At the r²SCAN+SOC level, LuAg₂Al intermetallic (space group Fm3̄m, #225) shows a mean atomic volume of 19 A^3/atom.
At the MACE-MPA-0+D3(BJ) (machine-learned potential) level, CsRbCdMg₂O₄ (space group Cm, #8) shows a mean atomic volume of 17 A^3/atom.
According to SevenNet-l3i5 (machine-learned potential), CoNi₂IrAl₄ intermetallic (space group Pmmm, #47) has a mean atomic volume of 13 A^3/atom.
According to DFT-PBEsol, ordered Mg₀.₅Zn₀.₅O (space group P6̄m2, #187) (at 1.5 GPa) has a mean atomic volume of 11 A^3/atom.
At the DFT-HSE06 level, Ag₂Al intermetallic (space group Cmmm, #65) shows a mean atomic volume of 17 A^3/atom.
According to SevenNet-l3i5 (machine-learned potential), CaNi₂AgZn₂ intermetallic (space group P3̄m1, #164) has a mean atomic volume of 17 A^3/atom.
According to PET-OMAD-S (machine-learned potential), CsCl-type RuSi (space group Pm-3m) (-3.6% uniaxial strain along [111]) has a mean atomic volume of 12 A^3/atom.
According to r²SCAN+D3(BJ), Hg₃Zn₃S₄Te₂ (space group Cm, #8) has a mean atomic volume of 25 A^3/atom.